Computed values

Q: What does HSE06 hybrid DFT give for interstitial O at the interface between SiO₂ and Si₀.₇₅Ge₀.₂₅(001) strained to the Si lattice (3.7 Å into the amorphous SiO2 from interface 2, bonded to 1 O + 1 Si at charge 0, bonded to 2 Si at charge -2) (remark: one site in one model; the defect moves or rebonds away from this site; its depth differs with its charge; this method missed its lab check)?
A: The defect transition level (-1/-2) above E_V of Si₀.₇₅Ge₀.₂₅ is 0.56 eV, the conduction band minimum of Si₀.₇₅Ge₀.₂₅ minus the (-1/-2) charge transition level is 0.35 eV, the ε(-1/-2) − E_VBM, a-SiO₂ is 4.73 eV and the E_C − E_t (-1/-2, a-SiO₂) is 2.74 eV.